DFT results

At the r2SCAN+rVV10 level, C14H28CuN2O12S2 [P-1] shows a volume of 9 Å³/atom. At the r²SCAN level, intermetallic YScRuIr [F-43m, cubic] shows a wavelength (dip in reflectance) of 410 nm and a reflectance (dip in reflectance) of 34 %. At the r2SCAN+U level, MgV2O2F6 [C2, monoclinic] shows a volume of 13 Å³/atom. At the r2SCAN+rVV10 level, the yttrium silver uranium sulfide YAgUS4 [Imma, orthorhombic] shows an electrons per atom (filled shells, Ag 4d) of 9.8, a band centre from the Fermi level (filled shells, Ag 4d) of -3.98 eV, an electrons per atom (filled shells, Y 4d) of 1.7, an electrons per atom (filled shells, U 6d) of 2.3, an electrons per atom (filled shells, U 5f) of 2.8 and a band centre from the Fermi level (filled shells, U 5f) of -1.43 eV.